Compound	Space group	Functional	Result
InPt4Sb3Sr2	P-4m2	r2SCAN	mean Sr Bader volume 19.1 Å3; mean Pt Bader volume 26.1 Å3; mean In Bader volume 19.8 Å3; mean Sb Bader volume 23.1 Å3
BaRh2Ge2	P21/c	r2SCAN	mean Ba Bader volume 26.7 Å3; mean Rh Bader volume 21.7 Å3; mean Ge Bader volume 19.5 Å3
RhSe4Ta	Pmn2_1	r2SCAN+rVV10	mean Rh Bader volume 14.9 Å3; mean Ta Bader volume 12.9 Å3; mean Se Bader volume 25.8 Å3
AuCu2MnPd2	Pmc2_1	r2SCAN	mean Mn Bader volume 10.9 Å3; mean Pd Bader volume 16.2 Å3; mean Cu Bader volume 11.7 Å3; mean Au Bader volume 18.8 Å3
Cu2NiZr3	Cmmm	r2SCAN	mean Zr Bader volume 15.4 Å3; mean Ni Bader volume 19.0 Å3; mean Cu Bader volume 18.3 Å3
Al6CuPd5	Cmmm	r2SCAN	mean Pd Bader volume 22.1 Å3; mean Cu Bader volume 16.5 Å3; mean Al Bader volume 6.8 Å3
Cs2I6LuNa	Fm-3m	r2SCAN+rVV10	mean Cs Bader volume 43.7 Å3; mean Na Bader volume 9.4 Å3; mean Lu Bader volume 14.9 Å3; mean I Bader volume 53.4 Å3
C6H6N4O	P2_1/c	r2SCAN+rVV10	mean C Bader volume 8.6 Å3; mean H Bader volume 4.7 Å3; mean O Bader volume 15.9 Å3; mean N Bader volume 18.1 Å3